Computed values

Compound, Symmetry, System, Theory, Remark, Result
gaseous AlH2(OtBu), -, name: (tert-butoxo)dihydridoaluminium, ωB97M-V//ωB97X-D3(BJ), -, O 2p weight in the hole orbital created by vertical ionization 47 %; C 2p weight in the hole orbital created by vertical ionization 24 %; H 1s weight in the hole orbital created by vertical ionization 23 %; √⟨r²⟩ of the orbital emptied upon vertical ionization 2.0 Å
amorphous Si₃N₄ with 4.3 NH₂ and 4.3 NH per 100 Å² of surface, -, "reaction [C2F3O2]* + Mo(CO)6 → [C2F3O2]Mo(CO)5* + CO at a full inhibitor layer of CF3COOH (bound by CF3COOH + NH2* → C2O2F3* + NH3; 3.4 per nm²), 1.16 nm² cell", optB88-vdW//r2SCAN+rVV10, not checked against measurements; its edge-sharing tetrahedra may be unusually reactive; one patch of a glass that a learned potential made; the slab has a lower form, "transition-state energy relative to the separated reactants 0.62 eV; surface reaction barrier starting from the adsorbed state 1.41 eV; final-state energy with products adsorbed, relative to reactants at infinite separation 0.43 eV; reaction energy to the fully separated products, referenced to the separated reactants 0.44 eV"
clean Ru(0001) surface, -, "O atom (bonded to C, and to Ru of the surface; accepting an H bond from O) of intact adsorbed acetylacetone (enol), coverage 0.99 per nm²", r2SCAN ΔSCF on r2SCAN+rVV10 geometries, "its lab check passed, but had no case like this", "O 1s binding energy (referenced to the Fermi level, calibrated to one measured line) 531.13 eV"
"methyl-terminated amorphous SiO₂ with residual OH (2.8 Si-CH₃ and 1.4 OH per nm²), a model of SiOCH", -, "reaction O-H* + B2H6 → O-BH2* + BH3* + H2 (with further changes of bonds), 1.45 nm² cell", optB88-vdW//r2SCAN+rVV10, not checked against measurements; one patch of a glass that a learned potential made; the slab may have a lower form, "ΔEr for non-interacting reactants going to non-interacting products, with the surface annealed -0.13 eV"
Si(001)/Si₄O₅N₂ interface, -, "Si dangling bond (backed by three Si, a model of the Pb1 centre) with added O near the interface, 1.1 Å into the Si from interface 2", HSE, one site in one model; one charge is only metastable; a lower structure may be missing; the passivant also bonds to other atoms; a nearby site is lower; a lower state of another sort isn't counted; includes a wider rearrangement of the stack; this method missed its lab check, "ε(0/-1) − E_VBM, Si -0.06 eV"
amorphous indium-gallium oxide (1:5 In:Ga), -, "O atom (bonded to 3 Ga; 3.79 Å from the defect) at an O vacancy (charge 0; the missing O was bonded to 3 Ga; nearest metals Ga at 1.5 Å, Ga at 1.8 Å, Ga at 2.1 Å, Ga at 3.2 Å and Ga at 3.5 Å)", LAK on r2SCAN geometries, such values missed their lab check; a learned potential made the glass, ¹⁷O QCC (C_Q) 4.67 MHz
InGaZnO₄ in a low-density amorphous state at 5.53 g/cm³, -, "O atom (bonded to 2 Ga and 1 Zn; 3.31 Å from the defect) at interstitial H (charge -1; as H on metal; nearest metals In at 1.9 Å, In at 2.0 Å, Zn at 2.2 Å, Ga at 3.2 Å and Zn at 3.3 Å)", LAK on r2SCAN geometries, such values missed their lab check; a learned potential made the glass; usually not the lowest form at this charge, ¹⁷O QCC (C_Q) 4.57 MHz
Ir(111) surface with a 1/4 ML (2×2) oxygen overlayer in fcc hollow sites, -, "Cl atom (in Cl3Si; bonded to Si; one of 2 alike) of reacted Si2Cl6 (split into Cl2Si (on Ir and O), Cl3OSi (with O from the slab, on Ir) and Cl (on Ir)), coverage 0.98 per nm²", RPBE ΔSCF on r2SCAN+rVV10 geometries, "its lab check passed, but had no case like this; other products may be lower; a charge-transfer final state, so the main line may lie higher", "Cl 2p3/2 binding energy (referenced to the Fermi level, calibrated to one measured line) 200.03 eV"
monoclinic HfO2, P21/c, "interstitial H next to interstitial H, charge -1, spin 1/2, about Ci symmetry, nucleus: O with 3 Hf at 2.04 to 2.10 Å and 2 H at 2.10 to 2.30 Å, 2.1 Å from the atom with the most spin, mean of 2 alike", r2SCAN on HSE06 geometries, this charge is never the stable one, ¹⁷O CQ 1.01 MHz; spin density integrated over the atom's Voronoi cell 0.011 electrons
HfSiO₄ (hafnium silicate), I4₁/amd, tungsten in an interstitial position, G₀W₀@r2SCAN + r2SCAN relaxation energies, "a lower state may be missing; spin-orbit coupling matters here, and is left out; less sure for a partly filled d or f shell; a charge may not be stable; the host's gap may be too narrow; not converged with the cell's size; not checked against measurements", (0/+) charge transition level above the VBM 5.63 eV; (-/0) charge transition level above the VBM 5.94 eV; (2-/-) charge transition level above the VBM 5.93 eV
atomic fluorine adsorbed on the Si-terminated (112) surface of tetragonal MoSi₂ with 7.3 preadsorbed silicon atoms per nm², -, 1.24 nm² cell, rev-vdW-DF2, this method missed its lab check on clean surfaces; the surface itself rearranges; the layer rearranges into a lower form than its reference; the search may have missed a lower arrangement of the layer, adsorbate binding energy (negative = attractive) -5.40 eV; change in E_ads with respect to the pristine surface (positive = less strongly bound) 0.21 eV
θ-CuAl₂ (101)[010] STGB containing Zn substituted for Al, -, 1.08 solute atoms per nm², r²SCAN, not checked against measurements; a lower structure of the clean boundary exists, "most-stable-site segregation energy, bulk CuAl₂ same-site reference, negative when bound -0.22 eV"